DFT results

## intermetallic W3Mo (111) (Fm-3m), outermost layer a half-occupied layer of Mo, subsurface W
r²SCAN results
average surface stress (f_xx + f_yy)/2 (positive in tension): 2.0 N/m

## CdN3O6Tl (R3), point defect H_i
r2SCAN with HSE06 band edges results
unpaired-spin count for q = +1: 0.00
unpaired-spin count for q = 0: 1
unpaired-spin count for q = -1: 0.00

## Na3NdSc2Te6 (C2/m), Zr on Sc's site
HSE06 results
remark: 4f levels left out
trap level E_t − E_v (0/1+): 1.03 eV
trap depth E_c − E_t (0/1+): 0.49 eV

## Cr2N (chromium nitride) (P-31m), (10-10) surface plane, outermost layer Cr2N, subsurface Cr2N and Cr2N
r²SCAN results
vertical relaxation of surface nitrogen (negative towards the centre of the slab): 0.10 Å
vertical relaxation of surface chromium (negative towards the centre of the slab): 0.07 Å

## β-Ga2O3, nitrogen diffusing interstitially, +1 charge state, unpaired electrons: 2
CCSD(T) embedded in RPA+ results
remark: If the spin changes on the way, to 0 unpaired electrons, the barrier in r2SCAN could be as low as 1.16 eV, or lower if opposite spins part; If the spin changes on the way, to 0 unpaired electrons, the barrier in HSE06 could be as low as 1.17 eV, or lower if opposite spins part; In r2SCAN, in the smaller cell, this record's own spin lies at only 1.11 eV at the highest saddle of the path with 0 unpaired electrons; this method missed its lab check
activation energy for migration along [0 1 0]: 1.84 eV

## In2O3, N migration by the vacancy mechanism, bixbyite, on O's site, paired with a vacancy of O, charge +1
r²SCAN results
remark: this method missed its lab check
three-dimensional diffusion barrier: 1.66 eV

## CaSc2S4 (calcium scandium sulfide) (Pnma), point defect Li_Ca
r2SCAN with HSE06 band edges results
remark: further charges may be stable
unpaired-spin count for q = 0: 1
unpaired-spin count for q = -1: 0.00

## LaNb3O9 (lanthanum niobium oxide) (P2_1/m), (10-2) surface plane, outermost layer 2 O, subsurface 2 O and LaO
r²SCAN results
γ_surf: 0.75 J/m2

## Ge4SSe3 (P-1), point defect Ta_Ge, lattice site 2i, frac. coords [0.24, 0.62, 0.62]
r2SCAN+rVV10 with HSE06 band edges results
trap level E_t − E_v (2+/3+): 0.01 eV
trap depth E_c − E_t (2+/3+): 1.45 eV
trap level E_t − E_v (1+/2+): 0.37 eV
trap depth E_c − E_t (1+/2+): 1.08 eV
trap level E_t − E_v (0/1+): 0.65 eV
trap depth E_c − E_t (0/1+): 0.80 eV

## SrGa2Te4 (strontium gallium telluride) (Cccm), (001) surface plane, outermost layer a half-occupied layer of Sr, subsurface Te, from the bulk band edges
r2SCAN+rVV10 results
EA: 3.39 eV

## FGaO4S (001) (C2/c), outermost layer a half-occupied layer of Ga, subsurface O, from the bulk band edges
HSE06 results
EA: 4.41 eV

## TaNb2C3 (C2/m), (001) surface, ending in half a plane of Nb over 3 C
r²SCAN results
γ_surf: 3.47 J/m2